Computed values

At the DFT-LDA level, tetragonal Ta-V-Cr-Co compound TaVCrCo in I4/mmm (remark: doubtful: it includes the strain energy of another functional's geometry) shows an E_mix (ref. Ta₂CrCo and V₂CrCo, both P4/mmm) of 68.20 meV/atom.